crystal  system  functional  remark  migration volume ΔVm = ∂Em/∂P [Å^3]  rate of change of the diffusion barrier with equibiaxial tensile strain in the (001) plane [meV/%]  lower limit over orientations of the slope of hopping barrier versus tensile strain, uniaxial loading along [100] [meV/%]  max. dE_m/dε over orientations (uniaxial stress ∥ [100], tensile ε > 0) [meV/%]
AlN  migration of the Zn_Al–Vac_Al pair, path: the lowest for long-range travel within one plane, charge -4  DFT-r2SCAN  the pair may not be bound; a rival form or path lies close; not checked against measurements  -1.8  89  -33  130